| Crystal | Symmetry | Case | Theory | Remark | Result |
|---|---|---|---|---|---|
| fluorinated monoclinic HfO2(-111), with 18.3 F per nm² | - | surface F atom (bonded to Hf; 0.5 Å below the adsorbate-free surface's top heavy atom; one of 2 alike) beside reacted SF4 (split into F3S (with no bond to the surface) and F (on Hf)), coverage 0.76 per nm² | r²SCAN+rVV10 | the surface is metastable, as it has a lower form; other products may be lower | F-Hf bond distance 1.91 Å |
| acetic acid adsorbed on α-cristobalite SiO2(101) with 4.9 Si-H per nm² | - | coverage 0.61 per nm², intact | r²SCAN+rVV10 | at best metastable, as a reacted form is lower in r2SCAN+rVV10 | shortest hydrogen bond (O-H···O), adsorbate H to acceptor 1.99 Å; largest change in C–O bond distance upon adsorption -0.007 Å; largest change in O–H bond distance upon adsorption 0.007 Å; largest Δr(C–C) upon adsorption -0.001 Å |
| amorphous Ga₂O₃ (a-Ga₂O₃) | - | O atom (neighbours Ga at 1.83 Å (which has 4 O), Ga at 1.89 Å (6 O), Ga at 2.07 Å (5 O)), defect-free, quenched sample 7, 1 eV broadening, energy scale calibrated to ZnO's measured peak | r²SCAN with half a core hole | such values missed their lab check; a learned potential made the glass | rising-edge energy at 0.25 Mb in the O K-edge absorption spectrum 532.31 eV; O K-edge XAS intensity-weighted average energy (IWAE, 528–548 eV) 539.36 eV; X-ray absorption peak energy Ep (O K edge, 1st of 3 peaks) 534.5 eV; energy of the 2nd of 3 peaks in the O K-edge XANES 540.4 eV; O K-edge XAS peak energy E_peak (3rd of 3) 546.0 eV |
| rutile SnO2 | P42/mnm | Cd on Sn's site, charge 0, spin 1, about D2h symmetry, nucleus: Sn with 6 O at 2.04 to 2.07 Å, 2.04 Å from the atom with the most spin, mean of 2 alike | r²SCAN on HSE06 geometries | - | atomic spin population (Voronoi partitioning) -0.004 electrons |
| RuSi | Pm-3m | La on Si's site | RPBE on r²SCAN geometries | not checked against measurements | solution energy of La relative to bulk La and bulk Si 3.01 eV |
| Ni(C₂H₅)Cl(ads) → Ni(C₂H₄)Cl(ads) + H(ads) on Al-terminated Ni₂Al₃(10-11) | - | - | harmonic transition-state theory on RPBE//rev-vdW-DF2 | the barrier may be too low, as DFT didn't follow the whole path | log10(k1/s⁻¹), forward step, T = 200 °C 9.1; log10(k1/s⁻¹), forward step, T = 300 °C 9.7; log10(k1/s⁻¹), forward step, T = 400 °C 10.2 |
| wurtzite gallium nitride | No. 186 | V_Ga-Be_Ga complex, net spin 2 μB at charge +2 and 1 μB at charge +1 | DD-r²SCAN | the same atoms are lower as another defect; from an extrapolated curve; such barriers missed their lab check, and real ones can be far lower | electron capture barrier Eb (classical, CCD, initial charge state q = +2) 1.75 eV; ΔEb for hole capture, q = +1 (classical, from potential energy curves along the configuration coordinate) 0.01 eV |
| tetragonal strontium titanate | - | Pd_Ti, charge -2, spin 1, about Ci symmetry, nucleus: Ti with 6 O at 1.80 to 2.02 Å, 3.89 Å from the atom with the most spin, mean of 2 alike | PBEsol on HSE06 geometries | hardly checked against measurements for such a metal; much of the isotropic part may be the PAW potential's error; some of the distortion may be the host's own; the orbital term is left out, and may be large | isotropic hyperfine parameter a for ⁴⁷Ti -3.67 MHz |